Calculated properties

We ran r2SCAN meta-GGA on Al<sub>5</sub>P<sub>2</sub>As<sub>3</sub> in No. 119 and found that its ε<sub>s</sub> is 10.
When TiBaN2 in I-42d is calculated with DFT (PBEsol), the formation energy is -1.4 eV/atom.
When Sc<sub>3</sub>AsS<sub>2</sub>Se<sub>4</sub> in No. 8 is calculated with BEEF-vdW (remark: doubtful), the m<sub>h</sub>* (harmonic average over directions) is 0.887 mₑ.
When Sr3PdAs4 in Immm (-1.2% biaxial strain in the (001) plane) is calculated with MACE-MPA-0 (machine-learned potential), the atomic volume is 27 Å3/atom.